DFT results

* BeFeNi₂ (#123), (001) in-plane biaxial strain of +0.75%: optB88-vdW net spin moment 0.80 Bohr magnetons per atom
* Ta₄NiAl₁₁ (#21), (001) in-plane biaxial strain of +1%: SevenNet-0 (machine-learned potential) average volume per atom 15.8 A^3/atom
* LaYAl₂O₆ (#121), under uniaxial strain of +1.6% in the [100] direction, other dimensions fixed: DFT-PBEsol calculated direct band gap 3.626 eV
* Ti3Sn (Pm-3m), -0.75% uniaxial strain along [001]: SevenNet-l3i5 (machine-learned potential) (remark: without LO-TO splitting) highest optical phonon frequency at Γ 188 cm^-1